{"compound": "bixbyite In2O3", "space_group": "Ia-3", "system": "Hf on In's site next to a vacancy of In, charge -1, spin 1/2, on the In site with 6 O at a mean 2.18 Å and the In site with 6 O at a mean 2.19 Å, about C1 symmetry, nucleus: In with 6 O at 2.12 to 2.22 Å, 2.16 Å from the atom with the most spin", "method": "DD-PBE0 on HSE06 geometries", "remark": "this charge is never the stable one; the isotropic part lacks core polarization", "isotropic ¹¹⁵In hyperfine coupling a [MHz]": -119, "axial ¹¹⁵In hyperfine coupling b (A∥ = a + 2b) [MHz]": -2.05}
{"compound": "non-crystalline In-Zn oxide of metal composition In:Zn = 5:1", "system": "In atom (bonded to 5 O at 2.09 to 2.21 Å), non-defective cell, melt-quench realization 6", "method": "r2SCAN", "remark": "such values missed their lab check, which had only other elements; a learned potential made the glass; the sign means little, as η is near 1", "quadrupole coupling C_Q of ¹¹⁵In [MHz]": 156, "field-gradient asymmetry η": 0.99}
{"compound": "reaction Mo((CH3)3CN)2Cl2* → Mo((CH3)3CN)Cl2* + (CH3)3CN* on Mo(110) precovered with 9.1 CO per nm²", "system": "slab area 1.75 × 10⁻¹⁴ cm² per cell", "method": "r2SCAN+rVV10//rev-vdW-DF2", "remark": "the same calculation in rev-vdW-DF2 missed its lab check on clean surfaces' barriers; the surface itself rearranges; the layer rearranges into a higher form than its reference, and a lower one may exist; it may split as it lands; a ligand has nearly left the adsorbed molecule; the barrier may be far too high, as the path may not begin at the reactant's lowest pose; only an estimate, as no saddle converged", "activation barrier from the adsorbed reactant [eV]": 1.91}
{"compound": "reaction Al(EtCp)(CH3)* → Al(EtCp)* + CH3* on Al-terminated Ni2Al3(10-11)", "method": "harmonic transition-state theory on optB88-vdW//rev-vdW-DF2", "remark": "the same calculation in rev-vdW-DF2 missed its lab check on barriers; the barrier may be too low, as DFT didn't follow the whole path", "log10 of the backward rate constant in s⁻¹ (300 °C, per site at unit coverages)": 5.7}
{"compound": "O vacancy with 2 added H atoms near the amorphous HfO2/amorphous Al2O3 interface", "system": "z = 0.1 Å into amorphous Al2O3, with z = 0 at interface 1", "method": "TASK", "remark": "one site in one model; includes a wider rearrangement of the stack; the same calculation in HSE06 missed its lab check", "transition level above valence band of amorphous HfO2 (+2/0) [eV]": 3.02}
{"compound": "beta-gallium oxide", "system": "Mo_Ga defect, charge +2, spin 1/2, on the Ga site with 6 O at a mean 2.00 Å, about Cs symmetry, nucleus: Ga with 6 O at 1.91 to 2.11 Å, 3.14 Å from the atom with the most spin, mean of 2 alike", "method": "HSE06", "quadrupole coupling eQVzz/h of ⁶⁹Ga [MHz]": 15.9, "field-gradient asymmetry η": 0.47, "net spin on the atom (in its Voronoi cell) [electrons]": 0.011, "net s spin on the atom (in its PAW sphere) [electrons]": 0.007, "net p spin on the atom (in its PAW sphere) [electrons]": 0.005, "net d spin on the atom (in its PAW sphere) [electrons]": 0.001}
{"compound": "germanium telluride", "space_group": "R3m", "system": "polar rhombohedral structure, [10-11] uniaxial tension, remaining stresses fully relaxed", "method": "r2SCAN", "remark": "this method missed its lab check; the functionals may not fail in the same way", "ideal tensile strength (first peak of the true stress) [GPa]": 1.69, "ratio of the ideal strength to the Young's modulus": 0.057}
{"compound": "wet-etch cleavage of the Hf–O bond of Hf(OH)3–OTi(OH)3 (doped/mixed HfO2 cluster model) by H2O2(aq), O–O preserved", "system": "1 M etchant, 3 more waters treated explicitly, bond from the metal to the incoming group forms first", "method": "ωB97M-V/C-PCM//B3LYP-D4", "remark": "this method missed its lab check; includes the metal's uptake of water; the metal may hold too few waters; forms with a further bridge, which can be much lower, were left out", "Gibbs energy of the third intermediate relative to the separated reactants (with the bond whole and a new group other than water on the metal, 25 °C) [kJ/mol]": -53.7, "Gibbs energy of the fourth transition state relative to the separated reactants (Hf-O breaks, 25 °C) [kJ/mol]": -23.2}